Simulation summary

formula	symmetry	functional	remark	enthalpy of mixing ΔH_mix from the P-6m2 end members WSSe and ReSSe [meV/atom]
hexagonal Re3WS4Se4	P-6m2, no. 187	PBE+D3(BJ)	doubtful: the cell and its end members may not have kept one structure	-14.55